DFT results

With r²SCAN, we obtain for Ti$_6$Ge$_3$As$_2$ (space group Ibam, #72) a bulk modulus B$_0$ of 140 GPa. Calculations on MgBeSn2P4 (space group I-4) with HSE yield a calculated energy band gap of 1.88 eV. Calculations on Fe$_{13}$Ti$_7$O$_{30}$ (space group P1, #1) with r2SCAN+U yield an enthalpy of formation of -2.30 eV/atom. With r²SCAN, we obtain for Zr3TlN (space group No. 63) a bulk modulus B$_0$ of 135 GPa.